Simulation summary

formula; system; method; remark; thermochemical onset at 0 K [eV]
gas-phase dissociative electron attachment e⁻ + Te(tBu)Cl → Te(tBu)⁻ + Cl; -; B2GP-PLYP-D3(BJ)//ωB97X-D3(BJ); not checked against measurements; 0.93
gas-phase dissociative ionization e⁻ + CrO2(OEt)2 → CrO(OEt)2 + O⁺ + 2 e⁻; -; ωB97M-V//ωB97X-D3(BJ); "not checked against measurements; the double hybrid and the other functionals disagree"; 17.83
gas-phase dissociative electron attachment e⁻ + CoH(cod) → CoH⁻ + cod; cod: 1,5-cyclooctadiene; r²SCAN-D4//ωB97X-D3(BJ); "not checked against measurements; a ground state's spin is unsure"; 1.31
electron-induced heterolytic cleavage MgCl(NiPr2) → Mg(NiPr2)⁺ + Cl⁻ with isomerization of the cation in the gas phase; -; ωB97M-V//ωB97X-D3(BJ); not checked against measurements; 7.79